Calculated properties

Calculations on RuFeCoGa intermetallic (space group P4_2/mmc) with HSE (remark: doubtful: it includes the strain energy of another functional's geometry) yield a total-energy difference E − E(ordered F-43m) of -41.52 meV atom⁻¹.
With TM, we obtain for CaFeGeO6Sr (space group P4_2/mmc) (remark: doubtful: it includes the strain energy of another functional's geometry) a total-energy difference E − E(ordered F-43m) of -13.82 meV atom⁻¹.
Calculations on the potassium barium mercury antimonide KBaHgSb (space group P4_2/mmc) with HSE (remark: doubtful: it includes the strain energy of another functional's geometry) yield a total-energy difference E − E(ordered F-43m) of 15.88 meV atom⁻¹.
Calculations on the cesium rubidium tin iodide CsRbSnI6 (space group P4_2/mmc) with vdW-DF2 yield a total-energy difference E − E(ordered F-43m) of -0.482 meV atom⁻¹.
With r²SCAN, we obtain for HfPdAgAl intermetallic (space group P-42m) (remark: doubtful) a total-energy difference E − E(ordered F-43m) of 3.709 meV atom⁻¹.
Calculations on MgScCuZn intermetallic (space group P4_2/mmc) with GGA-PBEsol (remark: doubtful) yield a total-energy difference E − E(ordered F-43m) of 75.22 meV atom⁻¹.
With revTPSS, we obtain for the gold tin antimonide AuSnSb (space group P4_222) (remark: doubtful: it includes the strain energy of another functional's geometry) a total-energy difference E − E(ordered F-43m) of 16.19 meV atom⁻¹.
Calculations on the gold zinc arsenide AuZnAs (space group P-43m) with SCAN+rVV10 (remark: doubtful: it includes the strain energy of another functional's geometry) yield a total-energy difference E − E(ordered F-43m) of 51.89 meV atom⁻¹.
With WC, we obtain for calcium hydride fluoride (space group P-43m) (remark: doubtful: it includes the strain energy of another functional's geometry) a total-energy difference E − E(ordered F-43m) of -6.628 meV atom⁻¹.
Calculations on MgScRhPt intermetallic (space group P-42m) with GGA-PBEsol (remark: doubtful) yield a total-energy difference E − E(ordered F-43m) of -9.854 meV atom⁻¹.
Calculations on SnSiO4 (space group R3m) with HSE12s (remark: doubtful: it includes the strain energy of another functional's geometry) yield a total-energy difference E − E(ordered F-43m) of 9.401 meV atom⁻¹.
With rSCAN, we obtain for NbIrCuAl (space group P-43m) (remark: doubtful: it includes the strain energy of another functional's geometry) a total-energy difference E − E(ordered F-43m) of 108.1 meV atom⁻¹.
Calculations on MgHfPtZn intermetallic (space group P4_2/mmc) with GGA-PBEsol (remark: doubtful) yield a total-energy difference E − E(ordered F-43m) of 31.95 meV atom⁻¹.
Calculations on NiAuCuIn (space group P4222) with optB88-vdW (remark: doubtful: it includes the strain energy of another functional's geometry) yield a total-energy difference E − E(ordered F-43m) of -2.131 meV atom⁻¹.
Calculations on the magnesium zinc carbide MgZnC (space group P-43m) with DFT-LDA (remark: doubtful: it includes the strain energy of another functional's geometry) yield a total-energy difference E − E(ordered F-43m) of 74.47 meV atom⁻¹.
With r²SCAN+SOC, we obtain for the hafnium iridium antimonide HfIrSb (space group P4_2/mmc) (remark: doubtful: it includes the strain energy of another functional's geometry) a total-energy difference E − E(ordered F-43m) of 380.9 meV atom⁻¹.
Calculations on ZrNH (space group P4/nmm) with LAK (remark: doubtful: it includes the strain energy of another functional's geometry) yield a total-energy difference E − E(ordered F-43m) of 165.7 meV atom⁻¹.
Calculations on VMnFeMg intermetallic (space group P-43m) with DFT-LDA (remark: doubtful: it includes the strain energy of another functional's geometry) yield a total-energy difference E − E(ordered F-43m) of -111.8 meV atom⁻¹.
Calculations on TaTcIrAl intermetallic (space group P-43m) with DFT-LDA (remark: doubtful: it includes the strain energy of another functional's geometry) yield a total-energy difference E − E(ordered F-43m) of 21.86 meV atom⁻¹.
With OFR2, we obtain for the titanium iron cobalt silicide TiFeCoSi (space group P4_222) (remark: doubtful: it includes the strain energy of another functional's geometry) a total-energy difference E − E(ordered F-43m) of 151.9 meV atom⁻¹.
With r²SCAN, we obtain for CsRbHgTe (space group P4/nmm) a total-energy difference E − E(ordered F-43m) of -11.08 meV atom⁻¹.
Calculations on AgSnBi intermetallic (space group P-43m) with GGA-PBEsol (remark: doubtful) yield a total-energy difference E − E(ordered F-43m) of -2.986 meV atom⁻¹.
Calculations on HfFeRhIn (space group P-42m) with LAK (remark: doubtful: it includes the strain energy of another functional's geometry) yield a total-energy difference E − E(ordered F-43m) of 3.254 meV atom⁻¹.
With LAK, we obtain for LiNbCoAl (space group P4/nmm) (remark: doubtful: it includes the strain energy of another functional's geometry) a total-energy difference E − E(ordered F-43m) of 261.1 meV atom⁻¹.
Calculations on ZrRuFeSn intermetallic (space group P4/nmm) with r²SCAN yield a total-energy difference E − E(ordered F-43m) of -8.060 meV atom⁻¹.
Calculations on NaSrHfNbO6 (space group P42/mmc) with r²SCAN yield a total-energy difference E − E(ordered F-43m) of 6.092 meV atom⁻¹.
Calculations on MgIrAgIn intermetallic (space group P-43m) with DFT-LDA (remark: doubtful: it includes the strain energy of another functional's geometry) yield a total-energy difference E − E(ordered F-43m) of -7.596 meV atom⁻¹.
Calculations on Sc6AlGaO (space group P4/nmm) with SCAN (remark: doubtful: it includes the strain energy of another functional's geometry) yield a total-energy difference E − E(ordered F-43m) of -0.100 meV atom⁻¹.
With GAM, we obtain for MnIrCoAl intermetallic (space group P4_222) (remark: doubtful: it includes the strain energy of another functional's geometry) a total-energy difference E − E(ordered F-43m) of 16.99 meV atom⁻¹.